DFT results

surface reaction Zn(acac)(ads) → Zn(ads) + acac(ads) on Co(0001), acac: acetylacetonate by RPBE//rev-vdW-DF2 (remark: the saddle is mainly another motion than the bond's breaking) -> activation barrier relative to the adsorbed reactant 1.46 eV
elementary step AlHCl₂* + * → AlCl₂* + H* on Mo(110) by RPBE//rev-vdW-DF2 -> activation barrier relative to the adsorbed reactant 0.09 eV, transition-state energy referenced to the vapor-phase reactant -1.58 eV
elementary step CH<sub>2</sub>OH* + * → HCHO* + H* on Ir(211) by RPBE//rev-vdW-DF2 -> activation barrier relative to the adsorbed reactant 0.69 eV
the reaction CO2* → CO* + O* on Rh(111) by r²SCAN+rVV10//rev-vdW-DF2 (remark: the same calculation in rev-vdW-DF2 missed its lab check; the slab's lower magnetic state isn't used) -> activation barrier relative to the adsorbed reactant 0.42 eV, transition-state energy referenced to the vapor-phase reactant 0.15 eV
the reaction SiClI2* → SiI2* + Cl* on Si-terminated tetragonal MoSi2(112) by RPBE//rev-vdW-DF2 (remark: the saddle is mainly another motion than the bond's breaking) -> activation barrier relative to the adsorbed reactant 0.25 eV
SiH<sub>3</sub>F(ads) → SiH<sub>3</sub>(ads) + F(ads) on Ni-terminated δ-Ni<sub>2</sub>Si(100) (axes b < a < c) by optB88-vdW//rev-vdW-DF2 (remark: the same calculation in rev-vdW-DF2 missed its lab check; it probably has a faster way to split; only an estimate, as no saddle converged) -> activation barrier relative to the adsorbed reactant 0.87 eV, transition-state energy referenced to the vapor-phase reactant -0.77 eV
dissociation of Ta(NH<sub>3</sub>)F<sub>5</sub>* into Ta(NH<sub>3</sub>)F<sub>4</sub>* and F* on N-terminated ε-TaN(10-11) by optB88-vdW//rev-vdW-DF2 (remark: the same calculation in rev-vdW-DF2 missed its lab check) -> activation barrier relative to the adsorbed reactant 0.25 eV
surface step SiI<sub>2</sub>OC(CH<sub>3</sub>)(CHC(CH<sub>3</sub>)(O))* → SiIOC(CH<sub>3</sub>)(CHC(CH<sub>3</sub>)(O))* + I* on the Co/Si-terminated CoSi(100) surface by r²SCAN+rVV10//rev-vdW-DF2 (remark: the same calculation in rev-vdW-DF2 missed its lab check; an adsorbate has partly split; only an estimate, as no saddle converged; the slab's lower magnetic state isn't used) -> activation barrier relative to the adsorbed reactant 0.10 eV